HSE06 gives a neutral Sn vacancy (site 1 of 3) in La2AgAu3Sn4 in P-4m2 (30-atom cell, from the pure elements) (remark: doubtful: it includes the strain energy of another functional's geometry) a formation enthalpy of 0.84 eV.

HSE06 predicts that Mg2MnI3Br3 in P1 (remark: doubtful: it includes the strain energy of another functional's geometry) has an energy of mixing ΔE_mix (reference states: Mg2MnI6 and Mg2MnBr6, both in space group P-31m) of 7.279 meV atom⁻¹.

r²SCAN gives V_Si^0 in ordered Ni2Ge0.5Si0.5 in P4mm (supercell of 24 atoms) an average outward breathing displacement of the defect's nearest neighbours of 0.041 Å and a displacement d_max of the most displaced host atom of 0.158 Å.

optB88-vdW gives Cd_Au in Au2ZnGa2 in P63/mmc (1-in-12 replacement) a density of states within about 0.4 eV of the Fermi energy of 0.353 states/eV per atom.

HSE06 predicts that the (110) face of Sc3PdNi2 in P4/mmm (slab thickness = 8.9 Å) has a density of states within about 0.2 eV of the Fermi energy of 0.450 states/eV per atom.

r²SCAN gives a (101) film of V8Pt (~11 Å thick ({310} of the parent cubic lattice)) a density of states within about 0.2 eV of the Fermi energy of 1.022 states/eV per atom.

PBEsol predicts that Zn_Mn in Ni2In-type MnCoGe (1-in-12 replacement) has a substitutional energy of 0.53 eV.

MACE-MPA-0 (machine-learned potential) predicts that La3AuAl3Si2 in P-62m (remark: without LO-TO splitting) has a highest-frequency Γ mode without LO–TO splitting of 255 cm^-1.

r²SCAN predicts that the (11-20) surface of HfNiP in P63/mmc (7.4 Å film) has a density of states within about 0.2 eV of the Fermi energy of 0.611 states/eV per atom.

r²SCAN predicts that V_Ni^0 (site 2 of 3) in ZrNi5Al4 in P4/mmm (supercell of 40 atoms) has a displacement d_max of the most displaced host atom of 0.096 Å.

HSE06 predicts that ordered Cd0.2Hg0.6Zn0.2Te in Imm2 has a unit cell dimension a of 4.581 Å, a lattice constant b of 4.584 Å, a c-axis length of 32.41 Å, a crystallographic density Dx of 6.917 g cm⁻³, an average distance from each atom to its closest neighbor of 2.793 Å and a minimum atomic pair distance r_min of 2.701 Å.

r²SCAN predicts that V_Sn^0 (site 1 of 4) in ordered Sn0.8Ge0.2S0.8Se0.2 in Cm (30-atom supercell, referenced to the pure elements) (remark: doubtful: it includes the strain energy of another functional's geometry) has a formation enthalpy of 0.01 eV.